Computed values

r2SCAN meta-GGA gives the point defect Er_Sr in cubic SrTiO3 in Pm-3m (substitution level 1/8) a theoretical energy separation between the highest filled and lowest empty states of 0.000 eV.
WC predicts that B2NP in Pmc21 (remark: doubtful: it includes the strain energy of another functional's geometry) has a formation energy from the elements of -0.58 eV per atom.
DFT (PBEsol) gives ZnMn2Te4 in I41/amd a density of states within about 0.4 eV of the Fermi energy of 0.666 states/eV per atom, a spin polarization P close to the Fermi level of -2.19 % and a largest atomic spin magnetic moment of 3.672 μ_B.
HSE06 hybrid DFT gives Sn substituting for Zr (site 1 of 2) in Zr4C2TeSe in P-6m2 (1 in 16) a ΔE_sub of 5.62 eV.
HSE06 hybrid DFT predicts that Mg3Au2Zn(101) in P4/mmm (9.4-Å-thick slab) (remark: doubtful: it includes the strain energy of another functional's geometry) has an E_surf of 1.06 J m⁻².
MS1 gives Ga2Al2S2Te3Se in P1 (remark: doubtful: it includes the strain energy of another functional's geometry) an energy of mixing ΔE_mix (reference states: GaAlSSe2 and GaAlSTe2, both in space group Cc) of 10.34 meV atom⁻¹.
r²SCAN+D3(BJ) gives a two-dimensional (2D) nanosheet of W2Se3Te in Pm (1L nanosheet) a ⟨d_NN⟩ of 2.575 Å, a distance between the outermost atomic planes of 3.746 Å, a lattice parameter a of 3.326 Å and a unit-cell edge length b of 6.066 Å.
HSEsol predicts that a (010)-oriented film of Al2Si2O7 (approximately 12 Å thick, indexed in the unit cell of the ordered structure) has a theoretical minimum vertical band gap of 6.578 eV.